NaAgBeSiS4 (space group No. 82) by PBE0 -> theoretical energy band gap 4.66 eV
Mn7Ge4 (space group Cm) by r2SCAN -> theoretical energy band gap 0.00 eV
K4Mo2O7(O2) (space group P1) by HSE06 -> theoretical energy band gap 4.90 eV
LiCu2BeAlTe4 (space group No. 62) by r2SCAN -> theoretical energy band gap 0.87 eV
GaHf2AsS2 (space group No. 115) by r2SCAN -> theoretical energy band gap 0.00 eV
Ca2BeN2 (space group No. 139) by r2SCAN -> theoretical energy band gap 1.47 eV
CdZrO3 (space group Pnma) by r2SCAN -> theoretical energy band gap 3.21 eV
CsSbSe2 (space group No. 15) by HSE06 -> theoretical energy band gap 2.30 eV